{"formula": "Li2BaTiO4 (lithium barium titanium oxide)", "sg": "#121", "xc": "PBEsol+D3(BJ)", "cell volume per atom [Å³/atom]": 12.6}
{"formula": "Sr2PdAgP2 (strontium palladium silver phosphide)", "sg": "#187", "xc": "SCAN", "remark": "doubtful: it includes the strain energy of another functional's geometry", "formation enthalpy [eV atom⁻¹]": -1.00}
{"formula": "Li4AgAu3O4 (lithium silver gold oxide)", "sg": "#12", "xc": "DFT (PBEsol)", "K0 [GPa]": 76}
{"formula": "Ga2PbBr6 (gallium lead bromide)", "sg": "#146", "case": "-1.5% isotropic strain within the (0001) plane", "xc": "r2SCAN+D3(BJ)", "cell volume per atom [Å³/atom]": 32.7}
{"formula": "Sr2NiCuSb2 (strontium nickel copper antimonide)", "sg": "#187", "case": "-2.4% isotropic strain within the (0001) plane", "xc": "r2SCAN meta-GGA", "out-of-plane strain ε⊥ for the (0001) orientation [%]": 1.648}
{"formula": "KScTeSe", "sg": "#1", "xc": "DFT (PBEsol)", "mean high-frequency relative permittivity": 7.633, "mean long-wavelength refractive index": 2.763}
{"formula": "NaLi2Bi", "sg": "Immm", "xc": "PBEsol+SOC", "remark": "doubtful: differences from other cells or methods may come from unequal k-meshes, smearings or other settings", "maximum zone-centre vibrational frequency of the computational cell [1/cm]": 308.1}
{"formula": "Ir3RhP4S4", "sg": "#146", "xc": "HSE06 hybrid DFT", "cell volume per atom [Å³/atom]": 14.9}
{"formula": "In3Ga3AlAs7 (indium gallium aluminum arsenide)", "sg": "#160", "xc": "r2SCAN meta-GGA", "harmonic mean of the directional hole effective masses [m_0]": 0.086}
{"formula": "W-Ni compound WNi3", "sg": "#139", "xc": "DFT-LDA", "mean density of states in a window of roughly ±0.2 eV centred on EF [states/eV per atom]": 0.684, "mean Fermi velocity ⟨vF⟩ [10⁵ m/s]": 3.136}
{"formula": "Pt5InP (platinum indium phosphide)", "sg": "#123", "xc": "DFT (PBEsol)", "formation enthalpy [eV atom⁻¹]": -0.47}
{"formula": "Ir-Cu-Zn compound Ir2CuZn", "sg": "#99", "xc": "HSE06 hybrid DFT", "elastic tensor component C13 [GPa]": 152.2, "elastic tensor component C33 [GPa]": 205.8, "elastic tensor component C44 [GPa]": 108.3, "Poisson's ratio (Voigt–Reuss–Hill average)": 0.281, "aggregate compressional wave velocity VP [km/s]": 4.591, "transverse wave speed cT in a polycrystalline solid [km/s]": 2.532}
{"formula": "AlB3N4", "sg": "#115", "case": "+3.6% isotropic strain within the (001) plane", "xc": "r2SCAN meta-GGA", "out-of-plane strain ε⊥ for the (001) orientation [%]": -1.906}
{"formula": "ScSbSe3", "sg": "#11", "xc": "HSE06+D3(BJ)", "theoretical minimum direct energy gap [eV]": 1.298, "harmonic mean of the directional hole effective masses [m_0]": 0.479}
{"formula": "Ga2Ge2TeS", "sg": "P2/m", "xc": "DFT-LDA", "remark": "doubtful: the gap is so narrow that the bands may be inverted", "electron effective mass m* [m_0]": 0.07}
{"formula": "AgSbSn", "sg": "I4mm", "xc": "HSE06 hybrid DFT", "remark": "doubtful: it relaxed to a cell whose proportions differ from the given one's by over 8%", "theoretical energy gap [eV]": 0.00}